Simulation summary

Task: estimate the optB88-vdW result for cubic gallium antimonide [F-43m] (using the InSb cell parameters) (remark: doubtful).
Answer: polycrystalline shear modulus in the Voigt-Reuss-Hill approximation 18.87 GPa, Young's modulus (Voigt–Reuss–Hill average) 41.37 GPa, elastic stiffness c11 38.32 GPa, elastic stiffness c12 6.43 GPa, elastic stiffness c44 21.13 GPa and Poisson's ratio (Voigt–Reuss–Hill average) 0.096
As measured, unstrained GaSb (phase not stated) has a shear modulus of 34.2 GPa (isotropic average). As measured, unstrained GaSb (sphalerite, F-43m) has a Young's modulus of 76 GPa and a Poisson's ratio of 0.3.

Q: What does DFT-PBE give for orthorhombic Zr3GeO8 [Cmmm] (using the Sn3GeO8 cell parameters)?
A: The polycrystalline shear modulus in the Voigt-Reuss-Hill approximation is 99.14 GPa, the Young's modulus (Voigt–Reuss–Hill average) is 259.4 GPa, the Poisson's ratio (Voigt–Reuss–Hill average) is 0.308, the longitudinal sound velocity vl (polycrystalline) is 8.042 km s⁻¹ and the isotropic aggregate VS is 4.234 km s⁻¹.

Task: estimate the PET-OMAD-S (machine-learned potential) result for cubic Cd7Pt3 [Im-3m].
Answer: polycrystalline shear modulus in the Voigt-Reuss-Hill approximation 16.69 GPa, Young's modulus (Voigt–Reuss–Hill average) 47.14 GPa, elastic stiffness c11 120.1 GPa, elastic stiffness c12 73.72 GPa, elastic stiffness c44 13.37 GPa and Poisson's ratio (Voigt–Reuss–Hill average) 0.412

Q: What does MACE-MPA-0 (machine-learned potential) give for O3-type sodium chromium disulfide [R-3m]?
A: The polycrystalline shear modulus in the Voigt-Reuss-Hill approximation is 35.21 GPa, the Young's modulus (Voigt–Reuss–Hill average) is 89.52 GPa, the elastic stiffness c11 is 142.0 GPa, the elastic stiffness c12 is 45.87 GPa, the elastic stiffness c13 is 33.01 GPa and the elastic stiffness c33 is 94.16 GPa.

Task: estimate the DFT-PBE result for cubic ordered GaAs0.75P0.25 [P-43m].
Answer: polycrystalline shear modulus in the Voigt-Reuss-Hill approximation 41.94 GPa, Young's modulus (Voigt–Reuss–Hill average) 103.9 GPa, elastic stiffness c11 106.0 GPa, elastic stiffness c12 46.54 GPa and elastic stiffness c44 52.83 GPa

Task: estimate the SevenNet-l3i5 (machine-learned potential) result for Pd3Ir [Pm-3m].
Answer: polycrystalline shear modulus in the Voigt-Reuss-Hill approximation 65.20 GPa, Young's modulus (Voigt–Reuss–Hill average) 177.5 GPa, elastic stiffness c11 263.0 GPa, elastic stiffness c12 187.5 GPa, elastic stiffness c44 94.03 GPa and Poisson's ratio (Voigt–Reuss–Hill average) 0.361

Task: estimate the CHGNet 0.3.0 (machine-learned potential) result for cubic palladium [Fm-3m].
Answer: polycrystalline shear modulus in the Voigt-Reuss-Hill approximation 30.65 GPa, Young's modulus (Voigt–Reuss–Hill average) 86.48 GPa, Poisson's ratio (Voigt–Reuss–Hill average) 0.411, longitudinal sound velocity vl (polycrystalline) 4.203 km s⁻¹, isotropic aggregate VS 1.637 km s⁻¹ and Debye temperature from elastic constants 221.8 K
Measurements on it find a shear modulus of 43 GPa (polycrystal), a Young's modulus of 123 GPa (polycrystal, conventional grain size), a Poisson's ratio of 0.39 (fcc), a longitudinal speed of sound of 4.599 km/s (298 K, quasi-isotropic), a transverse speed of sound of 2.005 km/s (cubic, 0 K) and a Debye temperature of 270 K (fcc).

Q: What does DFT-PBEsol give for zinc blende aluminium phosphide (using the GaP cell parameters)?
A: The polycrystalline shear modulus in the Voigt-Reuss-Hill approximation is 45.90 GPa, the Young's modulus (Voigt–Reuss–Hill average) is 118.2 GPa, the elastic stiffness c11 is 133.6 GPa, the elastic stiffness c12 is 72.22 GPa and the elastic stiffness c44 is 60.13 GPa.

Q: What does DFT-PBE give for CuAu-ordered GaInP2 [P-4m2]?
A: The polycrystalline shear modulus in the Voigt-Reuss-Hill approximation is 39.04 GPa, the Young's modulus (Voigt–Reuss–Hill average) is 97.98 GPa, the elastic stiffness c11 is 125.2 GPa, the elastic stiffness c12 is 24.40 GPa and the elastic stiffness c13 is 48.89 GPa.

Q: What does PET-OMat-S (machine-learned potential) give for cubic GaAg2Tb [Fm-3m]?
A: The polycrystalline shear modulus in the Voigt-Reuss-Hill approximation is 12.42 GPa, the Young's modulus (Voigt–Reuss–Hill average) is 35.31 GPa, the elastic stiffness c11 is 81.02 GPa, the elastic stiffness c12 is 72.30 GPa, the elastic stiffness c44 is 24.18 GPa and the Poisson's ratio (Voigt–Reuss–Hill average) is 0.422.

Task: estimate the DFT-r2SCAN result for In2PAs [P-4m2].
Answer: polycrystalline shear modulus in the Voigt-Reuss-Hill approximation 32.13 GPa, Young's modulus (Voigt–Reuss–Hill average) 82.47 GPa, elastic stiffness c11 113.8 GPa, elastic stiffness c12 27.17 GPa and elastic stiffness c13 49.46 GPa

Q: What does DFT-PBEsol give for hexagonal SnNaN [P63mc]?
A: The polycrystalline shear modulus in the Voigt-Reuss-Hill approximation is 34.18 GPa, the Young's modulus (Voigt–Reuss–Hill average) is 85.66 GPa, the elastic stiffness c11 is 161.6 GPa, the elastic stiffness c12 is 39.77 GPa and the elastic stiffness c13 is 14.59 GPa.

Task: estimate the Stillinger-Weber (force field) result for rhombohedral ordered Zn0.5Hg0.5Se0.5Te0.5 [R3m].
Answer: polycrystalline shear modulus in the Voigt-Reuss-Hill approximation 19.13 GPa, Young's modulus (Voigt–Reuss–Hill average) 51.46 GPa, elastic stiffness c11 77.23 GPa, elastic stiffness c12 41.54 GPa, elastic stiffness c13 42.49 GPa and elastic stiffness c33 94.39 GPa

Task: estimate the PET-OMat-S (machine-learned potential) result for rhombohedral ordered In0.5Ga0.5Sb0.25As0.75 [R3m].
Answer: polycrystalline shear modulus in the Voigt-Reuss-Hill approximation 24.18 GPa, Young's modulus (Voigt–Reuss–Hill average) 61.94 GPa, elastic stiffness c11 78.60 GPa, elastic stiffness c12 30.69 GPa, elastic stiffness c13 27.60 GPa and elastic stiffness c33 96.47 GPa

Task: estimate the PET-OMat-S (machine-learned potential) result for orthorhombic CoMnB2 [Pmn21].
Answer: polycrystalline shear modulus in the Voigt-Reuss-Hill approximation 149.2 GPa and Young's modulus (Voigt–Reuss–Hill average) 379.1 GPa

Q: What does SevenNet-l3i5 (machine-learned potential) give for hexagonal GaYO3 [P63cm]?
A: The polycrystalline shear modulus in the Voigt-Reuss-Hill approximation is 69.15 GPa, the Young's modulus (Voigt–Reuss–Hill average) is 180.7 GPa, the elastic stiffness c11 is 211.0 GPa, the elastic stiffness c12 is 100.0 GPa, the elastic stiffness c13 is 132.4 GPa and the elastic stiffness c33 is 277.2 GPa.